Computed values

compound & system & functional & remark & result \\
\hline
bare Ir(111) surface & band of the Ir-Si stretch of Si bonded to three C and Ir (mixed with the skeletal bend at Si bonded to three C and Ir; one mode per cell) at the reacting site before the step SiMe3* → SiMe2* + Me* (earlier: SiMe3(NMe2) dissociates at its bond to NMe2), lateral cell size 1.0 nm² & rev-vdW-DF2 & not checked against measurements & infrared band strength per cell for out-of-plane polarisation 6.7 km/mol \\
(101) surface of α-cristobalite SiO$_2$ with 4.9 Q³ silanols/nm² & band of the Si-O stretch of OH bonded to Hf and Si (one mode per cell) at the reacting site before the step O-HfCl3* + iPrOH → O-HfCl2(OiPr)* + HCl (earlier: HfCl4 binds at O-H and loses Cl as HCl), lateral cell size 1.6 nm² & PBEsol & not checked against measurements; less sure, as it couples to atoms that were held; rough, from few k-points & integrated IR absorption intensity per cell, summed over both in-plane polarisations 280 km/mol \\
amorphous InGaZnO$_4$ with 6.9 OH/nm² & band of the skeletal bend at Si bonded to two C, N and O (mixed with the skeletal bend at N bonded to two C and Si; In-O stretch of OH bonded to Ga and In; one mode per cell) at the reacting site before the step O-H* + O-SiMe2(NMe2)* → (O)2SiMe2* + HNMe2 (earlier: SiMe2(NMe2)2 binds at O-H and loses NMe2 as HNMe2), lateral cell size 1.2 nm² & PBEsol & not checked against measurements; one small patch, and a learned potential made the glass; less sure, as it couples to atoms that were held; rough, from few k-points & integrated IR absorption intensity per cell, summed over both in-plane polarisations 44 km/mol \\
hydroxyl-terminated monoclinic HfO$_2$(-111) with 2.3 terminal and 2.3 bridged OH per nm² & band of the antisymmetric Hf-O stretch of OH bonded to two Hf (one mode per cell) at the reacting site after the step O-H* + HfI4 → O-HfI3* + HI, lateral cell size 1.3 nm² & rev-vdW-DF2 & not checked against measurements; the product may have lower forms; less sure, as it couples to atoms that were held & infrared band strength per cell for out-of-plane polarisation 1.2 km/mol \\
β-Si$_3$N$_4$(0001) with surface densities of 6.0 nm⁻² for NH$_2$ and 6.0 nm⁻² for NH & band of the rock of NH2 bonded to Si (5 modes per cell) at the reacting site before the step N-H* + Hf(NEtMe)4 → N-Hf(NEtMe)3* + HNEtMe, lateral cell size 1.5 nm² & rev-vdW-DF2 & not checked against measurements & infrared band strength per cell for out-of-plane polarisation 6.0 km/mol \\
adsorbate-free InP(110) & band of the rock of CH3 bonded to Si (the highest in wavenumber of 4 such; one mode per cell) at the reacting site after the step SiMe3(NMe2) → SiMe3* + NMe2*, lateral cell size 1.5 nm² & PBEsol & not checked against measurements; the product may have lower forms & infrared band strength per cell for out-of-plane polarisation 0.1 km/mol \\
otherwise bare Si(001)-2×1 & band of the Si-Br stretch of Br bonded to Si (mixed with the motion of the slab's own bonds; one mode per cell) at the reacting site before the step Br* + H* → HBr(g) (at the two atoms of one dimer (Si-Br and Si-H)), lateral cell size 2.4 nm² & PBEsol & not checked against measurements; rough, from few k-points & integrated IR absorption intensity per cell, summed over both in-plane polarisations 41 km/mol \\
bare Cu(100) surface & band of the C-H stretch of CH3 bonded to N (2 modes per cell) at the reacting site after the step SiMe3(NMe2) → SiMe3* + NMe2*, lateral cell size 1.0 nm² & PBEsol & not checked against measurements; the product may have lower forms & infrared band strength per cell for out-of-plane polarisation 42 km/mol \\